When the (001) surface of MgAgBi (space group P4/nmm) (6.9 Å film) is calculated with r2SCAN meta-GGA, the surface energy is 0.31 J/m². When aluminum replacing zinc (Al$_\text{Zn}$) in BaLaAu$_{2}$Zn$_{2}$ (space group P$\bar{3}$m1) (on 1 of 8 sublattice sites) is calculated with HSE06 hybrid DFT, the substitution energy is -0.10 eV. We ran DFT (PBEsol) on a (110) film of Y2ZnIn (about 8 Å thick, with Ga for the outermost In) and found that its density of states within about 0.2 eV of the Fermi level is 0.843 states/eV per atom. When the Pt$_{2}$Ni$_{8}$Ga(110) surface (space group C2/m) (film 3.5 angstroms in thickness) is calculated with HSE06 hybrid DFT (remark: doubtful: it includes the strain energy of another functional's geometry), the surface energy is 1.76 J/m². When Ga substituting for Sn in SnGe4 (space group I41/a) (1 in 6) is calculated with OFR2 (remark: doubtful: it includes the strain energy of another functional's geometry), the substitution energy is -0.05 eV. We ran HISS on the (010) surface of HfNbTi2O8 (space group Cmmm) (10.0 Å film) and found that its net moment is 0.08 μB per atom. We ran r2SCAN meta-GGA on a neutral nickel-on-rhodium antisite (Ni$_\text{Rh}$) (next to 2 Ni and 10 Rh) in Rh$_{3}$Ni (space group Pmmm) (32-atom supercell) and found that its density of states within about 0.4 eV of the Fermi level is 1.305 states/eV per atom, its spin polarisation near the Fermi level is -9.46 %, its net spin moment of the cell is 16.35 μB and its largest spin moment on one atom is 0.993 μB. We ran r2SCAN meta-GGA on the Sc$_{3}$CoAg$_{2}$(010) surface (space group Cmmm) (film 20.5 angstroms in thickness) and found that its mean distance to the nearest neighbour is 2.734 Å, its distance between the film's outermost nuclei is 18.68 Å and its shortest distance between two atoms is 2.505 Å. We ran MACE-MPA-0 (machine-learned potential) on tellurium replacing phosphorus (Te$_\text{P}$) (site 5 of 5) in Ga$_{5}$AlP$_{5}$As (space group P1) (on 1 of 10 sublattice sites) and found that its substitution energy is 0.70 eV. We ran vdW-DF3-opt2 on a neutral aluminum vacancy defect (Vac$_\text{Al}$) in Ti$_{2}$Al (space group I4/mmm) (Ti-rich environment, 27 atoms per supercell) (remark: doubtful: it includes the strain energy of another functional's geometry) and found that its defect formation energy is 1.22 eV. We ran HSE12 on a neutral Mo vacancy (site 1 of 2) in TaNbMo2S8 (space group Pmm2) (24-atom cell) and found that its density of states within about 0.4 eV of the Fermi level is 0.475 states/eV per atom. We ran r2SCAN meta-GGA on the (111) surface of HoIn3 (space group Pm-3m) (5.3 Å film) (remark: doubtful: the average over energy may be far from the value at the Fermi level itself, and can even change the other way) and found that its density of states within about 0.2 eV of the Fermi level is 1.145 states/eV per atom. We ran r2SCAN meta-GGA on Ge$_{4}$Se$_{5}$O$_{3}$ (space group P1) and found that its energy of formation is -0.74 eV per atom. We ran r2SCAN+rVV10 on HfZr$_{2}$Au$_{2}$NiAl$_{3}$ (space group Amm2) and found that its volume is 17.4 Å³ per atom. When Sc substituting for Co in Heusler MnCo2Si (space group Fm-3m) (1 in 16) is calculated with WC, the net spin moment of the cell is 39.96 μB and the largest spin moment on one atom is 3.086 μB. When tin replacing titanium (Sn$_\text{Ti}$) in TiVO$_{3}$ (space group R$\bar{3}$) (on 1 of 8 sublattice sites) is calculated with r2SCAN meta-GGA, the net spin moment of the cell is 0.000 μB and the largest spin moment on one atom is 2.083 μB. We ran r2SCAN meta-GGA on Cu$_{6}$In$_{2}$SnSb (space group Pmm2) and found that its density of states within about 0.4 eV of the Fermi level is 0.290 states/eV per atom. We ran GAM on Cu$_{6}$InSi (space group Pmm2) and found that its density of states within about 0.4 eV of the Fermi level is 0.285 states/eV per atom. We ran r2SCAN meta-GGA on a neutral zinc-on-bismuth antisite (Zn$_\text{Bi}$) in CuZnBi (space group F$\bar{4}$3m) (24-atom supercell) and found that its mean outward shift of the defect site's first shell of neighbours is -0.127 Å and its largest shift of a host atom is 0.202 Å. When VSiO$_{3}$ (space group C2/c) is calculated with HSE06 hybrid DFT (remark: not the ground state), the largest spin moment on one atom is 2.445 μB. When a (100)-oriented film of RhCo$_{2}$Pt (slab thickness of about 7 Å) is calculated with HSE06 hybrid DFT, the calculated band gap is 0.00 eV. When a (100)-oriented film of Pt$_{4}$Ni$_{5}$ (film thickness ~8 Å, {110}-oriented with respect to the parent cubic axes, Fe in place of the outermost Ni) is calculated with HSE06 hybrid DFT, the calculated band gap is 0.00 eV. When niobium replacing titanium (Nb$_\text{Ti}$) in Ti$_{2}$AlC MAX phase (on 1 of 16 sublattice sites) is calculated with optB86b-vdW, the density of states within about 0.4 eV of the Fermi level is 0.406 states/eV per atom. We ran PET-OMat-S (machine-learned potential) on SrIrCoB$_{2}$ (space group I$\bar{4}$m2) and found that its bulk modulus is 100 GPa.